Simulation summary

Neutral antisite Al on the Zn sublattice (Al_Zn) in Ca₄ZnAl in P4/mmm (24-atom cell, from the pure elements) was studied in mBEEF (remark: doubtful: it includes the strain energy of another functional's geometry), where its formation enthalpy equals 0.14 eV.